1. Mo2Ni2Cu2AlIr (space group Pmmm), superlattice with 1/1 periodicity: PBE volume per atom 13.3 Å³/atom